formula & symmetry & system & theory & remark & equilibrium Ea for Ni-vacancy-assisted diffusion from the ground-state site, Ni-rich [eV] & activation energy for Ni-vacancy-mediated diffusion at equilibrium under Si-rich conditions, referenced to the most stable site [eV] \\
\hline
Ni3Si & Pm-3m & dissolved Sc, rich limits set by the pure elements or spontaneous vacancies, ignoring other compounds & RPBE on r2SCAN geometries & the same calculation in r2SCAN missed its lab check; this route is in doubt & 3.56 & 1.49 \\